formula; symmetry; theory; optical dielectric constant (real part, 633 nm); imaginary part of the dielectric constant at a wavelength of 633 nm
As3 Ca2 Hf1 Pt7; No. 119; r²SCAN; 2.0; 20
PdSb2O4; P4/ncc; r²SCAN; 7.1; 1.0
Nb1 Se4 Ti1; No. 12; r²SCAN+rVV10; 1.2; 7.0
Bi1 Sc1 Te1 Y1; No. 160; r²SCAN+rVV10; 8.0; 12
In2 Zn17; No. 166; r²SCAN; -42; 26
Au8 Ca1; No. 139; r²SCAN; -13; 8.1
Ag1 Pd1 Zn2; No. 225; r²SCAN; -15; 1.5
Cu3ZnSi; R-3m; r²SCAN; -19; 21
Ge7 Zr10; No. 162; r²SCAN; 5.0; 17
Ca1 Rh2; No. 194; r²SCAN; -5.6; 20
Ga2 Hf3 Ta1; No. 42; r²SCAN; 3.2; 16
Cu1 S4 Sc1 Ti1; No. 74; r²SCAN; 7.4; 12
Bi2 Pd9 Zr1; No. 123; r²SCAN; -0.06; 33
Nb2CoRh; P4/mmm; r²SCAN; -5.1; 32
LaMgAg2; Fm-3m; r²SCAN; -8.0; 14
Y4GaGeN; Cmcm; r²SCAN; 0.20; 15
Si1 Zr1; No. 62; r²SCAN; 1.6; 19
Rh2MnIn; P4/mmm; r²SCAN; -1.3; 20
Mg1 Pt1 Sc1; No. 62; r²SCAN; -7.7; 17
Sr4AgZn3; Pmm2; r²SCAN; -8.6; 7.1
K3Ag2MgF9; P4/mmm; r²SCAN; -1.0; 0.58
Y4NiRh; C2/c; r²SCAN; -0.36; 14
Ag9 Au2 Sn1; No. 123; r²SCAN; -20; 7.7
Y4Mg3Co; P4/mmm; r²SCAN; -1.6; 13
Nb5 Ru6 Sc1; No. 10; r²SCAN; 9.5; 28
Ag2 Au1 Sc3; No. 123; r²SCAN; -2.7; 5.8
Cu1 Rh2 Zn1; No. 12; r²SCAN; -12; 21
Al3 La5 Mg1; No. 193; r²SCAN; -5.9; 22
Sc4PtSnO; Cmcm; r²SCAN; 5.5; 19
Cu1 Ge1 Ni3; No. 63; r²SCAN; -5.5; 16
Ga1 Pt2 Rh1 Sn2 Y3; No. 38; r²SCAN; 11; 17
Sc2Ta3C4; C2/m; r²SCAN; 0.79; 15